First-principles data

| crystal | space group | system | method | remark | result |
|---|---|---|---|---|---|
| Sc4Te7Se | Cm | - | PET-OMat-S (machine-learned potential) | - | enthalpy of formation -1.02 eV per atom |
| GaKBr3 | C2/m | - | DD-r2SCANH | - | calculated minimum direct band gap 5.765 eV |
| Al5P2As3 | Imm2 | - | GFN1-xTB (tight binding) | without LO-TO splitting | ω_max(Γ) 421 1/cm |
| ZnCd2MgO4 | R3m | +3.6% shear strain between [0001] and [11-20] | DFT (PBEsol) | without LO-TO splitting | ω_max(Γ) 588 1/cm |
| GaLaAsF | P4/nmm | - | HSE06 hybrid DFT | - | DOS within ~0.2 eV of EF 0.402 states/eV per atom |
| AlScO3 | R32 | - | PET-OMAD-S (machine-learned potential) | without LO-TO splitting | ω_max(Γ) 667 1/cm |
| Mo3ReV4 | Fmmm | - | SevenNet-0 (machine-learned potential) | doubtful: it relaxed to a cell whose proportions differ from the given one's by over 8% | softest optical mode frequency at q = 0 (negative if unstable) 26.06 1/cm |
| Cu2ScYO2Se2 | P4mm | - | HSEsol | - | calculated bandgap 2.16 eV |